* O_Nb defect 4.1 Å beneath the Si-terminated (10$\bar{1}$2) surface of NbSi$_{2}$, O moves off-site on relaxation: rev-vdW-DF2 height of O relative to the top atomic plane of the clean surface -3.15 Å, shift of O from its lattice site 1.57 Å, O–Si NN distance 1.75 Å, O–Nb NN distance 2.19 Å, O Bader charge -1.59 e, greatest distance moved by a host atom 0.45 Å